First-principles data

According to r2SCAN+rVV10, SnSi4C (#156) has a formation energy of 0.3 eV atom⁻¹.